First-principles data

We ran HISS on a complex of substitutional nitrogen on the oxygen site and an oxygen vacancy in InGaZnO4 (P2/m) (with its cations ordered, on the O site with 2 Ga + 2 Zn neighbours at a mean 1.99 Å and the O site with 2 Ga + 2 Zn neighbours at a mean 1.99 Å, net spin 1 μB at charge +2 and 0 μB at charge +1, in a metastable form at charge +2) (remark: the pair isn't bound at some charges; this method missed its lab check) and found that its (2+/1+) charge transition level above the VBM is 1.16 eV and its (2+/1+) charge transition level below the CBM is 2.88 eV.
We ran HSE06 hybrid DFT on substitutional boron on the hafnium site in HfO2 (Pca2_1) (remark: the host's gap may be too narrow; not checked against measurements) and found that its (1+/1-) charge transition level above the VBM is 1.28 eV and its (1+/1-) charge transition level below the CBM is 4.79 eV.
When the Na adatom defect in free-standing monolayer MoTe2 (2H phase) is calculated with r2SCAN+rVV10 (remark: such values missed their lab check), the (1+/0) charge transition level above the VBM is 0.86 eV, the (1+/0) charge transition level below the CBM is 0.31 eV, the ε(+1/0) vs. vacuum is -4.21 eV, the (0/1-) charge transition level above the VBM is 1.40 eV, the (0/1-) charge transition level below the CBM is -0.23 eV and the ε(0/-1) vs. vacuum is -3.67 eV.
When an Ga atom inserted into amorphous Si4O5N2 (mean over cells' lowest sites) is calculated with PBEsol on r2SCAN geometries (remark: not checked against measurements; a learned potential made the glass; charge or spin leaves the guest in some cells), the (2+/1+) charge transition level above the VBM is 0.06 eV.
We ran DD-RSH-CAM on substitutional lanthanum on the gallium site in GaAl7N8 (Cm) (an ordered alloy) (remark: less sure for a partly filled d or f shell) and found that its (2+/1+) charge transition level above the VBM is 0.43 eV, its (2+/1+) charge transition level below the CBM is 5.55 eV, its (1+/0) charge transition level above the VBM is 1.24 eV and its (1+/0) charge transition level below the CBM is 4.75 eV.
We ran r2SCAN meta-GGA on substitutional silver in Ge-I (net spin 1 μB at charge -2 and 0 μB at charge -3) (remark: one charge would lose its carrier to a band; this method missed its lab check) and found that its (2-/3-) charge transition level above the VBM is 0.64 eV and its (2-/3-) charge transition level below the CBM is -0.20 eV.
When free-standing 1T-ZrS2 monolayer with Zr at the S site is calculated with rev-vdW-DF2 (remark: such values missed their lab check), the (2+/1+) charge transition level above the VBM is 0.35 eV, the (2+/1+) charge transition level below the CBM is 0.79 eV, the ε(+2/+1) vs. vacuum is -6.24 eV, the (1-/2-) charge transition level above the VBM is 1.66 eV, the (1-/2-) charge transition level below the CBM is -0.52 eV and the ε(-1/-2) vs. vacuum is -4.94 eV.
We ran r2SCAN+rVV10 with spin–orbit coupling on B interstitial inside the layer of free-standing monolayer 2H-WS2 (remark: the same atoms are lower as another defect; such values missed their lab check) and found that its (1+/0) charge transition level above the VBM is 0.83 eV, its (1+/0) charge transition level below the CBM is 0.88 eV, its ε(+1/0) vs. vacuum is -4.89 eV, its (0/1-) charge transition level above the VBM is 1.29 eV, its (0/1-) charge transition level below the CBM is 0.43 eV and its ε(0/-1) vs. vacuum is -4.44 eV.
We ran r2SCAN+rVV10 with HSE06 band edges on substitutional lanthanum on the tungsten site in 2H-WSe2 (P6_3/mmc) (remark: the carriers may be the host's own; not converged with the cell's size; less sure for a partly filled d or f shell; this method missed its lab check) and found that its (0/1-) charge transition level above the VBM is 0.46 eV, its (0/1-) charge transition level below the CBM is 1.04 eV, its (1-/2-) charge transition level above the VBM is 0.86 eV and its (1-/2-) charge transition level below the CBM is 0.64 eV.
When interstitial N in β-Ga2O3 (C2/m) (in its lowest form at each charge) is calculated with HSE06 hybrid DFT (remark: not checked against measurements), the (1+/0) charge transition level above the VBM is 2.15 eV, the pressure coefficient of the (+1/0) transition level relative to the valence band maximum is -5 meV/GPa and the pressure dependence of the (+1/0) level depth below E_C, d(E_C − E_T)/dP is 51 meV/GPa.
When substitutional iron on the silicon site in zincblende SiC is calculated with HSE06 hybrid DFT (remark: less sure for a partly filled d or f shell; this method missed its lab check), the (1+/0) charge transition level above the VBM is 0.58 eV, the (1+/0) charge transition level below the CBM is 1.65 eV, the (0/1-) charge transition level above the VBM is 1.01 eV and the (0/1-) charge transition level below the CBM is 1.22 eV.
We ran HSE06 hybrid DFT on substitutional hydrogen on the oxygen site in bixbyite Y2O3 (remark: the host's gap may be too narrow; this method missed its lab check) and found that its (1+/1-) charge transition level above the VBM is 4.92 eV and its (1+/1-) charge transition level below the CBM is 0.73 eV.